Computed values

Q: What does r2SCAN+D3(BJ)-ATM give for a (100) slab of Mo2V7 (C2/m) (d_slab = 9.0 Å) (remark: doubtful: it includes the strain energy of another functional's geometry)?
A: The surface energy is 3.34 J/m2.

Task: estimate the HSE06 result for a neutral Mg vacancy defect (VMg) (next to 3 Se and 1 Te) in ordered Mg0.4Cd0.6Se0.4Te0.6 (Cm) (30-site supercell).
Answer: calculated widest gap near the Fermi level 2.006 eV and calculated gap between filled and empty levels 0.000 eV

Q: What does MACE-MPA-0 (machine-learned potential) give for a neutral Ti vacancy defect (VTi) in RuWTaTi (P4mm) (32-atom simulation cell, with respect to the elemental phases)?
A: The defect formation energy is 4.18 eV.

Q: What does SCAN+rVV10 give for Pt6CrV (P4/mmm)?
A: The density of states within about 0.4 eV of the Fermi level is 0.873 states/eV per atom, the spin polarisation near the Fermi level is 48.96 % and the largest spin moment on one atom is 3.298 μB.

Q: What does PBEsol give for a (010) slab of WZnO4 (P2_1/c) (d_slab = 7.0 Å)?
A: The surface energy is 0.57 J/m2.

Task: estimate the r2SCAN result for Ni5MnSb (P4/mmm).
Answer: density of states within about 0.4 eV of the Fermi level 0.614 states/eV per atom, spin polarisation near the Fermi level -10.65 % and largest spin moment on one atom 3.682 μB

Q: What does HSE06 give for S substituting for O in CaAu2O4 (I41/a) (1 in 16)?
A: The lattice constant a is 6.107 Å, the lattice constant c is 10.19 Å, the mean distance from the doped site to its 2 nearest neighbours is 2.243 Å and the change in volume per atom is 4.122 %.

Q: What does PBEsol give for CuAg3 (P-6m2)?
A: The density of states within about 0.2 eV of the Fermi level is 0.292 states/eV per atom, the mean Fermi velocity is 12.16 10⁵ m/s, the shear modulus (Hill average) is 37.90 GPa, the Young's modulus (Hill average) is 103.4 GPa, the elastic constant C11 is 189.2 GPa and the elastic constant C12 is 114.2 GPa.